Calculated properties

| Crystal | Case | Method | Remark | Result |
|---|---|---|---|---|
| fcc Cu(111) / Al2Mo-terminated R-3c Al5Mo(0001) junction | listed from the bottom up, matched at 4:1 surface cells, strained by up to 1.6%, each crystal's close-packed rows turned from the last one's by 28° | r2SCAN + Landauer transport | this method missed its lab check on sharp joins of pure metals; an idealized interface; may not be converged | RA product 7.54 fΩ m²; mean probability of electron backscattering into the lower Cu for incidence from that side 90.3 %; averaged electron reflection probability from the overlying Al5Mo side 71.7 %; conductance per area from the Landauer formula 0.1074 ×10¹⁵ S/m² |
| Σ27 (115)[1-10] symmetric tilt grain boundary in rock-salt TiN | - | PBEsol + Landauer transport | the same calculation in r2SCAN missed its lab check on pure metals' clean boundaries | RA product 2.16 fΩ m²; 1 − T̄ (T̄ = mean electron transmission probability) 71.8 %; conductance per area from the Landauer formula 0.3327 ×10¹⁵ S/m² |
| Σ3 (110) twist grain boundary in CsCl-type RuAl | - | r2SCAN + Landauer transport | this method missed its lab check on pure metals' clean boundaries | RA product 1.03 fΩ m²; 1 − T̄ (T̄ = mean electron transmission probability) 58.4 %; conductance per area from the Landauer formula 0.5664 ×10¹⁵ S/m² |
| W/W via interface, bcc (110) on both sides, with 3.5 S atoms/nm² at the interface | listed from the bottom up, close-packed rows parallel | PBEsol + SOC + Landauer transport | the same calculation in r2SCAN missed its lab check on sharp joins of pure metals; an idealized interface | RA product 0.707 fΩ m²; 1 − T̄ (T̄ = mean electron transmission probability) 34.5 %; conductance per area from the Landauer formula 0.4888 ×10¹⁵ S/m² |